Calculations on Ni3Zn2O8 in C2/m with r2SCAN+U yield a 4-phonon to total scattering rate ratio τ_4ph⁻¹/τ_tot⁻¹ for heat-carrying modes (phonon BTE, r2SCAN+U, 300 K) of 6.1 % and a gain in phonon thermal conductivity at 300 K with a single isotope per element (r2SCAN with a Hubbard U) of 2.2 %.
Calculations on VPtO4 in C2/m with r2SCAN+U yield a 4-phonon to total scattering rate ratio τ_4ph⁻¹/τ_tot⁻¹ for heat-carrying modes (phonon BTE, r2SCAN+U, 300 K) of 7.9 %.
With r2SCAN+U, we obtain for MoF3 in R32 (temperature: 300) a 4-phonon to total scattering rate ratio τ_4ph⁻¹/τ_tot⁻¹ for heat-carrying modes (phonon BTE, r2SCAN+U, 300 K) of 18.2 % and a mean free path at which the normalized cumulative κ_ph reaches 0.5 at 300 K in r²SCAN+U BTE calculations of 20.2 nm.
With r2SCAN+U, we obtain for Ni3Mg8O12 in P3112 (temperature: 300) a 4-phonon to total scattering rate ratio τ_4ph⁻¹/τ_tot⁻¹ for heat-carrying modes (phonon BTE, r2SCAN+U, 300 K) of 6.8 % and a mean free path at which the normalized cumulative κ_ph reaches 0.5 at 300 K in r²SCAN+U BTE calculations of 20.4 nm.
With r2SCAN+U, we obtain for WAlO4 in C2/m a 4-phonon to total scattering rate ratio τ_4ph⁻¹/τ_tot⁻¹ for heat-carrying modes (phonon BTE, r2SCAN+U, 300 K) of 2.4 %.
Calculations on MnNiZnF6 in P42nm (temperature: 300) with r2SCAN+U yield a 4-phonon to total scattering rate ratio τ_4ph⁻¹/τ_tot⁻¹ for heat-carrying modes (phonon BTE, r2SCAN+U, 300 K) of 10.7 % and a mean free path at which the normalized cumulative κ_ph reaches 0.5 at 300 K in r²SCAN+U BTE calculations of 17.3 nm.
Calculations on MnMg4O5 in R-3m (temperature: 300, grain: 20) with r2SCAN+U yield a 4-phonon to total scattering rate ratio τ_4ph⁻¹/τ_tot⁻¹ for heat-carrying modes (phonon BTE, r2SCAN+U, 300 K) of 9.3 % and a mean free path at which the normalized cumulative κ_ph reaches 0.5 at 300 K in r²SCAN+U BTE calculations of 16.1 nm.
With r2SCAN+U, we obtain for Ni5O8 in R-3m (temperature: 300) a 4-phonon to total scattering rate ratio τ_4ph⁻¹/τ_tot⁻¹ for heat-carrying modes (phonon BTE, r2SCAN+U, 300 K) of 2.9 %, a mean free path at which the normalized cumulative κ_ph reaches 0.5 at 300 K in r²SCAN+U BTE calculations of 79.1 nm and a gain in phonon thermal conductivity at 300 K with a single isotope per element (r2SCAN with a Hubbard U) of 3.7 %.
Calculations on Ni3Rb2SbO8 in P-1 (temperature: 300) with r2SCAN+U yield a 4-phonon to total scattering rate ratio τ_4ph⁻¹/τ_tot⁻¹ for heat-carrying modes (phonon BTE, r2SCAN+U, 300 K) of 6.0 % and a mean free path at which the normalized cumulative κ_ph reaches 0.5 at 300 K in r²SCAN+U BTE calculations of 12.7 nm.
Calculations on Pd3CuO4 in Pmna (temperature: 300) with r2SCAN+U yield a 4-phonon to total scattering rate ratio τ_4ph⁻¹/τ_tot⁻¹ for heat-carrying modes (phonon BTE, r2SCAN+U, 300 K) of 8.7 %, a mean free path at which the normalized cumulative κ_ph reaches 0.5 at 300 K in r²SCAN+U BTE calculations of 173.1 nm and a gain in phonon thermal conductivity at 300 K with a single isotope per element (r2SCAN with a Hubbard U) of 9.1 %.
Calculations on TiMnO4 in Cmmm (temperature: 300) with r2SCAN+U yield a 4-phonon to total scattering rate ratio τ_4ph⁻¹/τ_tot⁻¹ for heat-carrying modes (phonon BTE, r2SCAN+U, 300 K) of 6.4 % and a mean free path at which the normalized cumulative κ_ph reaches 0.5 at 300 K in r²SCAN+U BTE calculations of 37.8 nm.
With r2SCAN+U, we obtain for CuBe4CoO6 in R-3m a 4-phonon to total scattering rate ratio τ_4ph⁻¹/τ_tot⁻¹ for heat-carrying modes (phonon BTE, r2SCAN+U, 300 K) of 4.7 %.
Calculations on V6Si4O17 in P1 (temperature: 300) with r2SCAN+U yield a 4-phonon to total scattering rate ratio τ_4ph⁻¹/τ_tot⁻¹ for heat-carrying modes (phonon BTE, r2SCAN+U, 300 K) of 15.9 % and a mean free path at which the normalized cumulative κ_ph reaches 0.5 at 300 K in r²SCAN+U BTE calculations of 32.6 nm.
With r2SCAN+U, we obtain for CrV(BO3)2 in R-3 (temperature: 300) a 4-phonon to total scattering rate ratio τ_4ph⁻¹/τ_tot⁻¹ for heat-carrying modes (phonon BTE, r2SCAN+U, 300 K) of 2.6 % and a mean free path at which the normalized cumulative κ_ph reaches 0.5 at 300 K in r²SCAN+U BTE calculations of 60.0 nm.
Calculations on Pd3Cu2O5 in Cccm (temperature: 300) with r2SCAN+U yield a 4-phonon to total scattering rate ratio τ_4ph⁻¹/τ_tot⁻¹ for heat-carrying modes (phonon BTE, r2SCAN+U, 300 K) of 10.1 %, a mean free path at which the normalized cumulative κ_ph reaches 0.5 at 300 K in r²SCAN+U BTE calculations of 172.8 nm and a gain in phonon thermal conductivity at 300 K with a single isotope per element (r2SCAN with a Hubbard U) of 6.5 %.
Calculations on AlCuO2 in P63/mmc with r2SCAN+U yield a 4-phonon to total scattering rate ratio τ_4ph⁻¹/τ_tot⁻¹ for heat-carrying modes (phonon BTE, r2SCAN+U, 300 K) of 7.1 %.